RPBE//r2SCAN+rVV10 run on bare amorphous Al2O3, reaction Al(OCH3)3* + 3 H* (on O) → Al vacancy holding 3 H + Al(OCH3)3(g) at a top Al atom (originally bonded to 3 O), 1.11 nm² cell (remark: not checked against measurements; one patch of a glass that a learned potential made) finished: ΔE_des of the etch product = 2.64 eV
rev-vdW-DF2//r2SCAN+rVV10 run on amorphous HfO2 with 6.7 F per nm², reaction Hf(TMEDA)* + 4 F* → Hf vacancy + HfF4(TMEDA)(g) (TMEDA = tetramethylethylenediamine) at a top Hf atom (originally bonded to 5 F and 1 O), 1.19 nm² cell (remark: not checked against measurements; a state may be metastable; one patch of a glass that a learned potential made; the surface is metastable, as it has a lower form) finished: ΔE_des of the etch product = 3.34 eV